Calculated properties

Within PET-OMat-S (machine-learned potential), Sr2Mn2SnGe (space group Imma) (remark: not the ground state; doubtful: the cell and its end members may not have kept one structure) is found to have an energy of mixing ΔE_mix (reference states: SrMnSn and SrMnGe, both in space group P4/nmm) of 26.53 meV atom⁻¹.